Simulation summary

Measurements on unstrained CdF2 (fluorite, Fm-3m) find a static permittivity of 8.3. cadmium difluoride in Fm3̄m (in the HgF₂ lattice) was studied in GGA-PBE, where its static dielectric constant equals 15.3.
Ag₉InAuBi in P3m1 was studied in PET-OMAD-S (machine-learned potential), where its lowest zone-center optical phonon frequency (negative if imaginary) equals 51.34 cm⁻¹.
NaBi in P4/mmm (at 1 GPa) was studied in revPBE, where its V/N equals 29.0 A^3/atom.
Within PBE+U, Mg₂Mn₂Ta₂O₉ in P3̄c1 is found to have a theoretical gap between occupied and unoccupied bands at the sampled k-points (may overestimate the band gap, reported as 0 below 0.1 eV) of 3.30 eV.